Computed values

amorphous In-Ga-Zn-O (In:Ga:Zn = 2:3:1), Ga atom (bonded to 4 O at 1.79 to 1.88 Å) (the higher in coupling of 2 such), melt-quench model no. 2, without defects / HSE06 on r²SCAN geometries (remark: such values missed their lab check; a learned potential made the glass) / ⁷¹Ga quadrupolar coupling constant C_Q -23.5 MHz
the gas-phase dissociation SnCl3(OSiH3) → SnCl3 + SiH3O / B2GP-PLYP-D3(BJ)//ωB97X-D3(BJ) (remark: not checked against measurements) / BDE(0 K) 3.87 eV
bare Ru(0001) surface, reaction [C2H3O2]* + MoO2Cl2 → Cl* + [C2H3O2]MoO2Cl* at a full inhibitor layer of acetic acid (bound by AcOH → C2H3O2* + ½ H2; 7.6 per nm²), less one molecule per cell,, surface cell area 1.57 nm² / optB88-vdW//r²SCAN+rVV10 (remark: not checked against measurements; the top may be a constrained point on the way into the layer) / transition-state energy relative to the separated reactants -0.58 eV
polar o-phase (Pca21) Hf0.5Zr0.5O2 (011) film with 8 layers of metal ions and vacuum on both sides, 1 × (H⁺ attached to the negative side, Cl⁻ to the positive side) per 37 Å² cell, Hf and Zr occupying alternate planes, polar along c / r²SCAN+rVV10 (remark: not checked against measurements; rough, as the bare film leaves this phase) / formation energy per pair of surface charges from the clean film and HCl (negative when energetically favoured) -1.756 eV
amorphous HfO2 with 6.7 OH per nm², reaction [C2H3O2]* + HfCp2Cl2 → Cl* + [C2H3O2]Hf(C5H5)2Cl* (HfCp2Cl2 = dichlorobis(cyclopentadienyl)hafnium) at a full inhibitor layer of acetic acid (bound by AcOH + OH* → C2H3O2* + H2O; 6.7 per nm²), less one molecule per cell,, 1.19 nm² cell / rev-vdW-DF2//r²SCAN+rVV10 (remark: not checked against measurements; one patch of a glass that a learned potential made) / energy change of reaction from isolated reactants to adsorbed products 0.43 eV
alpha-quartz silica, Al-Al pair (Al_Si–Al_Si), charge -1, spin 1/2, about C1 symmetry, nucleus: Al with 4 O at 1.70 to 1.82 Å, part of the defect, 1.82 Å from the atom with the most spin / r²SCAN on HSE06 geometries / ²⁷Al quadrupolar coupling constant 10.1 MHz / Voronoi atomic spin population ρ -0.008 electrons
surface vacancy V_Al on L1_2-structured Al3Zr(100) with a mixed Al–Zr top layer, unreconstructed, termination with the lowest surface energy / RPBE + transition-state theory with r²SCAN vibrations (remark: the same calculation in r2SCAN missed its lab check on pure metals' adatoms) / log10 of the single-defect diffusivity in cm² s⁻¹ at 300 °C -22.3 / log10(δD_s / cm³ s⁻¹) at 100 °C, stoichiometric crystal -61.5 / log10(δD_s / cm³ s⁻¹) at 300 °C, stoichiometric crystal -43.2 / log10(δD_s / cm³ s⁻¹) at 400 °C, stoichiometric crystal -38.1
gaseous BMe2Ph / PBE0-D3(BJ) / permanent electric dipole moment 0.45 D / energy of the highest occupied molecular orbital -7.34 eV / calculated ΔE_HOMO-LUMO 5.94 eV / ZPVE 442.0 kJ/mol / S° at T = 298 K 392 J/(mol K) / wavenumber of the strongest IR-active mode in the harmonic approximation 1321 1/cm
Br atom loss from gaseous MnOBr to form MnO / ωB97M-V//ωB97X-D3(BJ) (remark: not checked against measurements; spin-contaminated) / BDE(0 K) 3.20 eV
electron-induced fragmentation of a free Ag(OH) molecule into a singly charged silver cation, neutral OH and 2 outgoing electrons / B2GP-PLYP-D3(BJ)//ωB97X-D3(BJ) (remark: not checked against measurements) / 0 K thermochemical limit for the reaction 9.86 eV
thallium interstitial in amorphous SiO2, q = +3, ensemble mean over amorphous models, lowest-energy site in each / r²SCAN (remark: this method missed its lab check; a learned potential made the glass) / distance from Tl to its nearest neighbor 2.04 angstrom
oxygen vacancy in 1:1:4 amorphous In-Ga-Zn oxide (In:Ga:Zn cation ratio), simulation cell of 156 atoms, sample ID 4 / HISS (remark: a learned potential made the glass; not checked against measurements) / minimax barrier for long-range diffusion starting at the lowest-energy site, charge state +2 1.84 eV